r2SCAN predicts that Ag at the Sr position in cubic SrF2 (Fm-3m) (1/8 substitution) has a net spin magnetic moment per cell of 1 μB and a largest local magnetic moment (spin contribution) of 0.624 μB. PBEsol predicts that neutral Ru on the P site (site 1 of 6) in triclinic RuP4 (30-atom supercell) has a net spin magnetic moment per cell of 1 μB and a largest local magnetic moment (spin contribution) of 0.379 μB. HSE06 gives P at the Si position (site 2 of 3) in 6H-SiC (P63mc) (1/24 substitution) (remark: doubtful) a net spin magnetic moment per cell of 0.500 μB and a largest local magnetic moment (spin contribution) of 0.010 μB. PBEsol predicts that a neutral F interstitial in WO3 (Pm-3m) (32-atom cell) has a net spin magnetic moment per cell of 1 μB and a largest local magnetic moment (spin contribution) of 0.566 μB.